Calculations on Mg substituting for B in c-boron nitride (charge +1, 2 unpaired electrons, no free-carrier scattering, 1e20 defects/cm³, 300 K, relaxation-time approximation) with HSE06 (partly with r2SCAN force constants) + T-matrix and Boltzmann transport (remark: the same calculation in r2SCAN missed its lab check on dopants that give free carriers; the defect's scattering is probably a little low; leaves out scattering by the defect's spin or reorientation; rough, as its spin state depends on the k-points) yield a phonon frequency (below which 50% of the heat is carried) of 6.4 THz and a phonon mean free path (below which 50% of the heat is carried) of 250 nm. With PBEsol ΔSCF on r2SCAN+rVV10 geometries, we obtain for a C atom (bonded to H, O and 2 C) of intact adsorbed AlMe2(OiPr) on α-quartz SiO2(0001) with 9.7 geminal silanols per nm² (coverage 0.70 per nm²) (remark: its lab check passed, but had no case like this) a core-level C 1s binding energy (from the vacuum level of the adsorbate-free surface, calibrated to one measured line) of 291.57 eV. With DFT-r2SCAN, we obtain for Cl bound to the Zr vacancy in cubic zirconium nitride [Fm-3m] (Cl next to 6 N and 4 Zr) a vibrational energy ħω of Cl in the fixed host (lowest of three modes) of 31 meV, a vibrational energy ħω of Cl in the fixed host (middle of three modes) of 31 meV and a vibrational energy ħω of Cl in the fixed host (highest of three modes) of 42 meV. With r2SCAN+rVV10, we obtain for GaMe3 adsorbed on hydroxylated bixbyite Y2O3(111), with 3.1 bridging OH per nm² (coverage 0.52 per nm², intact) (remark: not checked against measurements) an adsorption energy (negative if bound) of -2.02 eV. With ωB97M-V//ωB97X-D3(BJ), we obtain for the gas-phase fragmentation reaction [W(CO)3(NH3)]⁺ → [CO]⁺ + W(CO)2(NH3) (remark: not checked against measurements; far from the other functionals) a dissociation energy at 0 K of 9.98 eV. Calculations on MoO(OH)Cl2(ads) → MoO2Cl2(ads) + H(ads) on Si-terminated Mo3Si(110) with rev-vdW-DF2 (remark: this method puts whole depositions too far uphill) yield a reaction energy (each species adsorbed separately) of 0.02 eV. Calculations on the aqueous H3PO4 etch reaction that breaks the Al-O bond of [Al(OH)3-OSi(OH)3]⁻ (Al-silicate model cluster) (3 further explicit waters, etchant at 1 mol/L, an alternative to the lowest path found, a path on which the metal first binds the new group) with r2SCAN-D4/SMD//B3LYP-D4 (remark: this method missed its lab check; the metal has fewer neighbors than in many solids, so may react far more easily than its film; the metal may hold too few waters; ωB97M-V's barriers on metals are below measured ones; forms with a further bridge, which can be much lower, were left out) yield a Gibbs energy barrier at 25 °C (largest rise from the reactants or any minimum reached first) of 44.0 kJ/mol. With HSE06 on r2SCAN geometries, we obtain for the twin lamella three spacings thick on (111) in AlSb [F-43m] (both faces together) (remark: not checked against measurements) a fault energy of 24.8 mJ/m². Calculations on wurtzite GaN with Be on 12.5% of the cation sites and Ti on 12.5% of the cation sites (stress-free, one quasi-random Ga36Be6Ti6N48 cell, single domain) with r2SCAN+rVV10 (remark: not checked against measurements) yield a piezoelectric constant e33 of 1.06 C/m², a piezoelectric constant e31 of -0.38 C/m², a piezoelectric constant e15 of -0.19 C/m² and a piezoelectric constant e31,f of a clamped film of -0.74 C/m². With r2SCAN+rVV10//rev-vdW-DF2, we obtain for an adlayer of CHC on Mo(111) (1.2 nm² cell) a mean formation energy per adsorbate (10.0 per nm², against CH4(g) and H2(g)) of 2.59 eV. With rev-vdW-DF2, we obtain for the reaction Ir(cyclo[CCHCHCHCH])* → Ir* + cyclo[CCHCHCHCH]* on Ir(211) (remark: this method puts whole depositions too far uphill) a reaction energy (each species adsorbed separately) of 0.27 eV. With DD-r2SCAN, we obtain for an interstitial H atom neighboring a native O interstitial in A-type lanthanum oxide (in its lowest form at each charge) (remark: not checked against measurements) a lowest principal value of the elastic dipole (positive if it expands the crystal) (charge -1, Fermi level at the valence band top) of 11.9 eV, a middle principal value of the elastic dipole (positive if it expands the crystal) (charge -1, Fermi level at the valence band top) of 16.1 eV and a highest principal value of the elastic dipole (positive if it expands the crystal) (charge -1, Fermi level at the valence band top) of 27.3 eV. With RPBE//rev-vdW-DF2, we obtain for the splitting of surface-bound Si2Cl6 into 2 surface-bound SiCl3 fragments on silicon-terminated NiSi2(111) (remark: a lower path, on which other bonds change too, may exist; only an estimate, as no saddle converged) an energy of the transition state relative to the gas-phase reactant of 1.95 eV. Calculations on the gas-phase EI fragmentation pathway Ca(OH)2 + e⁻ → [Ca(OH)]⁺ + OH + 2e⁻ with ωB97M-V//ωB97X-D3(BJ) (remark: not checked against measurements) yield a thermochemical threshold energy at 0 K of 10.05 eV. Calculations on Ce substituting for W in 2H-tungsten disulfide [P63/mmc] (in the growth that favours it most, with chemical potentials relative to the elements of -6.04 eV for Ce and -2.54 eV for W) with r2SCAN+rVV10 with HSE06 band edges (remark: not converged with the cell's size; a lower state may be missing; not checked against measurements) yield a formation energy with Fermi level at valence band top (charge 0) of 4.33 eV. With transition-state theory on rev-vdW-DF2//r2SCAN+rVV10, we obtain for the reaction Hf(NMe2)4 → C8H23HfN4* + H* (by C-H scission; Hf(NMe2)4 = tetrakis(dimethylamido)hafnium) at a full inhibitor layer of 3-hexyne (bound by hexyne → C6H9* + ½ H2; 3.4 per nm²) on clean W(110) (1.48 nm² cell, gas at 10 Pa) (remark: not checked against measurements; an unconfirmed saddle; with estimated vibrations) a Arrhenius activation energy of the reaction from the adsorbed state (250 °C) of 1.62 eV, a log10 of the rate constant of the reaction from the adsorbed state in s⁻¹ (250 °C) of -7.0 and a log10 of the reaction probability per collision (250 °C) of -21.2.